DFT results

Within GGA-PBE, HfGeSi2N4O2 (P1, No. 1) is found to have a mean distance from Hf to its 4 nearest neighbours of 2.028 Å. Hf2GeSi3N8 (Pm) was studied in GGA-PBEsol, where its mean distance from Hf to its 4 nearest neighbours equals 2.016 Å. Hf2ZrSi3N8 (P1, No. 1) was studied in GGA-PBEsol, where its mean distance from Hf to its 4 nearest neighbours equals 2.084 Å. Within GGA-PBEsol, Hf3Si3N8 (Pm, No. 6) is found to have a mean distance from Hf to its 4 nearest neighbours of 2.021 Å. Within LDA, Ge3Hf3N8 (C2, No. 5) is found to have a mean distance from Hf to its 4 nearest neighbours of 2.080 Å. HfSnSi2O8 (P1) was studied in GGA-PBE, where its mean distance from Hf to its 4 nearest neighbours equals 1.948 Å. Zr2HfPbSi2O12 (C2) was studied in GGA-PBEsol, where its mean distance from Hf to its 4 nearest neighbours equals 1.935 Å and its mean distance from Pb to its 4 nearest neighbours equals 2.039 Å. Hf4Zr2Ni3Pt3Ge6 (Pmm2, No. 25) was studied in GGA-PBEsol, where its mean distance from Hf to its 4 nearest neighbours equals 2.594 Å.